fluorinated monoclinic HfO2(001), with 7.6 bridging F per nm², recoil ejection of HfF from the surface, kick along the outward normal to the group HfF as a whole with ligands that it shared with its neighbours, which has 4 Hf-O, 1 Hf-F and 1 F-Hf bonds to the surface and whose Hf lies 1.13 Å below the highest atom, 1.06 nm² cell at 0 K, one trajectory after a recoil of 14.26 eV by r2SCAN molecular dynamics (remark: may be off, as the trajectory didn't conserve energy well) => kinetic energy of the HfF along the normal (at 15.18 fs) 11.84 eV, kinetic energy of the HfF along the normal (at 31.57 fs) 9.03 eV, kinetic energy of the HfF along the normal (at 49.51 fs) 6.86 eV, kinetic energy of the HfF along the normal (at 69.26 fs) 4.47 eV, kinetic energy of the HfF along the normal (at 98.45 fs) 1.97 eV, kinetic energy of the HfF along the normal (at 137.65 fs) 1.58 eV
atomic H adsorbed on Al-terminated RuAl(100) by RPBE//rev-vdW-DF2 (remark: the same calculation in rev-vdW-DF2 missed its lab check) => formation energy (against H2(g)) -0.16 eV
monoclinic ZrO2, space group P21/c, with Y on 12.5% and Mo on 6.25% of cation sites, zero stress, one Zr26Y4Mo2O64 special quasirandom structure (SQS) by DFT-r2SCAN => mean static permittivity (at fixed strain) 21.7, lowest principal static permittivity (at fixed strain) 17.1, middle principal static permittivity (at fixed strain) 22.9, highest principal static permittivity (at fixed strain) 25.0
MoHCp2 adsorbed on Mo(111) by optB88-vdW//rev-vdW-DF2 (remark: the same calculation in rev-vdW-DF2 missed its lab check; some starts fell apart, so it may be short-lived) => formation energy (against Mo(s), CH4(g) and H2(g)) 7.21 eV
CH2* → CH* + H* on Al/Sc-terminated Al3Sc(111) by rev-vdW-DF2 (remark: not checked against measurements) => reaction energy (each species adsorbed separately) 0.47 eV
amorphous indium gallium zinc oxide with an atomic ratio of In:Ga:Zn = 3:1:2, O atom (bonded to 2 In and 2 Zn; 3.42 Å from the defect) at an O vacancy holding two H (charge +2; as one H on metal and a hydroxyl; the missing O was bonded to 1 In, 1 Ga and 2 Zn; nearest metals Zn at 1.7 Å, Ga at 2.0 Å, Zn at 2.1 Å, In at 3.0 Å and Ga at 3.4 Å) by LAK on r2SCAN geometries (remark: such values missed their lab check; a learned potential made the glass; includes a lasting rearrangement of the glass) => quadrupole coupling C_Q of ¹⁷O -1.69 MHz
amorphous MoO3 with 4.1 OH per nm² (a model of molybdenum's native oxide), reaction O-[C3H9Si]* + MoO2Cl2 → O-MoOCl2(O[C3H9Si])* at a full inhibitor layer of (dimethylamino)trimethylsilane (bound by SiMe3(NMe2) + H* → SiC3H9* + C2H7N; 2.7 per nm²), 1.46 nm² cell by rev-vdW-DF2//r2SCAN+rVV10 (remark: not checked against measurements; one patch of a glass that a learned potential made) => reaction energy (from the separated reactants to the adsorbed products) -0.10 eV
reaction Si2* → 2 Si* on Al-terminated θ-CuAl2(001) by RPBE//rev-vdW-DF2 (remark: not checked against measurements) => reaction energy (each species adsorbed separately) -0.64 eV
amorphous Ga2O3, H atom (neighbours Ga at 1.52 Å (which has 3 O); nearest O at 2.38 and 2.58 Å) at interstitial H (charge -1; as H on metal; nearest metals Ga at 1.5 Å, Ga at 2.9 Å, Ga at 2.9 Å, Ga at 3.0 Å and Ga at 3.0 Å) by LAK on r2SCAN geometries (remark: such values missed their lab check, which had only other elements; a learned potential made the glass; usually not the lowest form at this charge; includes a lasting rearrangement of the glass) => quadrupole coupling C_Q of ²H 0.085 MHz, field-gradient asymmetry η 0.02
isolated neutral In–W diatomic system, lowest state found, referenced to the free atoms by scalar-relativistic MP2 (remark: not checked against measurements; lacks spin-orbit coupling, which matters here) => interaction energy (1.1 Å apart) 174.8 eV, interaction energy (1.2 Å apart) 114.8 eV, interaction energy (1.3 Å apart) 76.17 eV, interaction energy (1.4 Å apart) 50.61 eV, interaction energy (1.5 Å apart) 33.43 eV, interaction energy (1.6 Å apart) 22.03 eV
lone iron atom on a free-standing one-layer 1T-HfS2 membrane with one missing S atom in the top face, relaxed adsorption geometry, approach from above, periodic sheet of 47 atoms by HSE06+rVV10 on r2SCAN+rVV10 geometries => highest filled level relative to the vacuum (on the atom's side) -5.31 eV, lowest empty level relative to the vacuum (on the atom's side) -4.69 eV
GeSi3 (space group P-4m2), Pt on Si's site, an ordered alloy, on the 1c site with 4 Si neighbours at a mean 2.36 Å by r2SCAN with HSE06 band edges (remark: this method missed its lab check) => lowest stable charge -1 e
TiN(100) (clean surface), reaction Ru(tmm)(CO)3 → Ru(tmm)(CO)2* + CO* (Ru(tmm)(CO)3 = tricarbonyl(trimethylenemethane)ruthenium) at a full inhibitor layer of pivalic acid (bound by tBuCOOH → C5H9O2* + ½ H2; 3.9 per nm²), less one molecule per cell,, 1.78 nm² periodic slab, gas held at 10 Pa by transition-state theory on optB88-vdW//r2SCAN+rVV10 (remark: not checked against measurements; from a constrained structure, not a true saddle; with estimated vibrations) => Arrhenius activation energy of the reaction from the adsorbed state (250 °C) 2.40 eV, log10 of the rate constant of the reaction from the adsorbed state in s⁻¹ (250 °C) -11.8, log10 of the reverse rate constant in s⁻¹ (250 °C) 9.4, log10 of the forward rate per site in s⁻¹, ignoring the reverse reaction (250 °C) -20.7
a-SiO2, reaction Si-O + CH3OH → Si-OCH3 + H-O of one molecule with one Si-O bond, for one 1.62 Å Si–O bond selected for low product energy, attacked Si coordinated by 4 O, leaving O by 2 Si, Si–O–Si angle 143° by PBE0-D3(BJ) on r2SCAN+rVV10 geometries (remark: barely checked against measurements; a learned potential made the glass; probably about 0.2 eV too low, to judge by coupled cluster on molecules) => transition-state energy (relative to the free gas and the empty glass) 0.66 eV, activation barrier (from the molecule's lowest state beside the bond) 1.05 eV
reaction GeF2(NH2)(g) + e⁻ → GeF2⁻(g) + NH2⁺(g) + e⁻ by CCSD(T)//ωB97X-D3(BJ) (remark: not checked against measurements) => thermochemical threshold energy at 0 K 11.77 eV
zinc-blende InAs (space group F-43m), Ca on In's site, charge -1 by DFT-PBEsol (remark: the host's gap nearly or wholly closes in this functional) => stretching force constant between Ca and As (the 4 nearest As) 4.6 eV/Å²
w-AlN with 6.25% Zr and 2.08% compensating vacancies on the cation sublattice, zero stress, one Al44Zr3N48 special quasirandom structure (SQS) by DFT-r2SCAN (remark: the same calculation in HSE06 missed its lab check) => computed band gap (counting any defect levels) 2.9 eV
Si adatom on CaSi2(10-11) (R-3m, Ca/Si-terminated), bulk-truncated surface, most stable termination by DFT-PBEsol (remark: not checked against measurements; may include the magnetism of the slab's underside; uses lower magnetic states in which it wasn't relaxed; this ideal face wouldn't be stable in equilibrium) => effective formation energy (against the bulk, stoichiometric crystal at 300 °C) -0.58 eV
N on O's site in amorphous In-Ga oxide (In:Ga = 1:5), at an O site originally bonded to Ga at 1.84 Å, Ga at 1.90 Å, Ga at 1.98 Å, Fermi level at the conduction band minimum, against ½N2 and ½O2 by DFT-HSE06 (remark: a learned potential made the glass; not checked against measurements, and a related check on crystals missed; a single hole may be bound too weakly; one site in one model) => formation energy (charge 0) 4.59 eV
amorphous indium gallium zinc oxide with an atomic ratio of In:Ga:Zn = 1:1:4, O atom (bonded to 2 Ga and 1 Zn; 2.73 Å from the defect) at an O vacancy holding two H (charge 0; as two H on metals; the missing O was bonded to 2 Ga and 1 Zn; nearest metals Zn at 1.9 Å, Ga at 1.9 Å, Ga at 2.1 Å, Ga at 3.0 Å and Ga at 3.1 Å) by LAK on r2SCAN geometries (remark: such values missed their lab check; a learned potential made the glass; includes a lasting rearrangement of the glass) => quadrupole coupling C_Q of ¹⁷O 5.17 MHz
thermal ALD of Ru on Ru(0001) from RuO4, then (CH3)2NNH2, doses: 10 Pa for 2 s then 100 Pa for 10 s, with 5 s purges by a mean-field microkinetic model on r2SCAN+rVV10//rev-vdW-DF2 (worse than guessing on published processes) (remark: this model missed its lab check; no growth of Ru, with solid RuO2 favoured; that may be false, as this functional puts deposition too far uphill) => net Ru growth per cycle (100 °C) 0.00 atoms/nm², net Ru growth per cycle (200 °C) 0.00 atoms/nm², net Ru growth per cycle (300 °C) 0.00 atoms/nm², net Ru growth per cycle (400 °C) 0.00 atoms/nm²
HF-induced Ge–H bond breaking in the SiGe model cluster GeH(SiH3)2–H in water, with 3 extra water molecules treated explicitly, 1 mol L⁻¹ etchant, direct pathway involving no adduct by DLPNO-CCSD(T)/CBS//B3LYP-D4 plus ωB97M-V/SMD solvation (remark: this method missed its lab check; ωB97M-V's barriers for Ge and SiGe are far above those from measured etch rates) => Gibbs energy barrier at 25 °C (largest rise from the reactants or any minimum reached first) 167.7 kJ/mol, log10 of the Eyring rate per bond in s⁻¹ (25 °C, 1 mol/L of etchant) -16.6
amorphous indium gallium zinc oxide with an atomic ratio of In:Ga:Zn = 4:2:3, metal with a share of the trapped electrons at an O vacancy (charge 0) by LAK ΔSCF on r2SCAN geometries (remark: not checked against measurements; a learned potential made the glass; some sites may ionize in a larger cell; some sites include a lasting rearrangement of the glass) => core-level In 3d binding-energy shift (relative to its element's mean in the defect-free film, mean over 21 sites where that is In) -0.35 eV, core-level In 3d binding-energy shift (relative to its element's mean in the defect-free film, lowest of 21 sites where that is In) -0.91 eV, core-level In 3d binding-energy shift (relative to its element's mean in the defect-free film, highest of 21 sites where that is In) 0.06 eV, scatter (1σ) of the core-level In 3d binding-energy shift (over 21 sites where that is In) 0.26 eV, core-level In 3d binding-energy shift (relative to its element's mean in the defect-free film, mean over the 3 sites where it's bonded to 3 O) -0.18 eV, core-level In 3d binding-energy shift (relative to its element's mean in the defect-free film, mean over the 11 sites where it's bonded to 4 O) -0.35 eV
ZnEt2 adsorbed on bare Cu(111), coverage 0.67 per nm², reacted: split into ZnC2H5 (on Cu) and C2H5 (on Cu), 1 Zn-C bond opened by rev-vdW-DF2 (remark: the same calculation in r2SCAN+rVV10 missed its lab check; other products may be lower) => reactive adsorption energy from the gas (negative if exothermic) -1.11 eV
Gd-doped anatase TiO2 with 2 Gd substituting for Ti and 1 oxygen vacancy per 16 formula units, lowest-energy configuration found, zero stress, space group P1, axes of the ideal anatase cell with a ≤ b by r2SCAN+rVV10 (remark: not checked against measurements; the anatase cell is probably only metastable; the cell is polar, so this may be a frozen ferroelectric's response; includes local shifts around the defects) => ionic polarization from formal charges 6.4 μC/cm²
scission of surface-bound RhCl(CO)2 into surface-bound RhCl(CO) and CO on Rh(111) predosed with B to 23.8 atoms/nm², simulation cell of 1.01 nm² in the surface plane by harmonic transition-state theory on r2SCAN+rVV10//rev-vdW-DF2 (remark: the same calculation in rev-vdW-DF2 missed its lab check on clean surfaces' barriers; the surface itself rearranges; an adsorbed state may be short-lived; it may split as it lands; the layer has a lower arrangement that the search missed; the barrier may be too high, as the path starts above the reactants' lowest state; the layer rearranges into a lower form than its reference; the slab's lower magnetic state isn't used; may be too fast, as any rise to the separated fragments isn't counted) => log10 of the forward rate constant in s⁻¹ (200 °C) 3.6, log10 of the forward rate constant in s⁻¹ (300 °C) 5.2, log10 of the forward rate constant in s⁻¹ (400 °C) 6.3
Cl-covered Si(001)-2×1, reaction BH3(g) + Cl* → BH2* + HCl(g) (exchange with a surface group; the two bonds swap partners) at a surface Si atom, 2.36 nm² cell by HSE06-D3(BJ)//r2SCAN+rVV10 with a CCSD(T) cluster correction (remark: not checked against measurements) => adsorption energy before reaction (negative if bound) -0.16 eV, reaction energy (from the separated reactants to the separated products) 0.73 eV, reaction energy (from the separated reactants to the adsorbed products, before desorption) 0.42 eV, desorption energy of the gaseous product 0.32 eV
wurtzite GaN with Zn on 16.7% of the cation sites and Sn on 16.7% of the cation sites, stress-free, one quasi-random Ga32Zn8Sn8N48 cell by DFT-HSE06 (remark: not checked against measurements) => lattice constant a 3.251 Å, lattice constant c 5.273 Å
gas-phase reaction MoOCl4 + SiH4 → Mo(O)HCl3 + SiH3Cl by r2SCAN-D4//PBE0-D3(BJ) (remark: not checked against measurements) => activation enthalpy at 298 K (one step, from separated reactants) 79.5 kJ/mol
Ti(CH3CH(CH3)O)4 adsorbed on Si-terminated C54-TiSi2(111) precovered with 17.6 Ti per nm², simulation cell of 1.82 nm² in the surface plane by r2SCAN+rVV10//rev-vdW-DF2 (remark: the same calculation in rev-vdW-DF2 missed its lab check on clean surfaces; may include the slab's own magnetism; an adsorbed state may be short-lived) => adsorption energy (negative if bound) -5.63 eV, change in adsorption energy from the clean surface (positive if weaker) -3.63 eV
the aqueous equilibrium [Cu(C3H4N2)(H2O)4]²⁺ ⇌ [Cu(C3H4N2)(OH)(H2O)3]⁺ + H⁺, ligand, in any protonation state: imidazole by r2SCAN-D4/SMD//B3LYP-D4 with no outer waters and a literature proton hydration energy (remark: the same calculation in ωB97M-V/SMD missed its lab check; the method's mean absolute error on like measurements is 4.0 log units) => pKa at 25 °C 4.2
SiH4 on clean Ta-terminated θ-TaN(0001), undissociated, 1.12 molecules/nm² by rev-vdW-DF2 (remark: the surface is metastable, as it has a lower form; at best metastable, as a reacted form is lower in r2SCAN+rVV10) => shortest bond from adsorbate Si to surface Ta 2.57 Å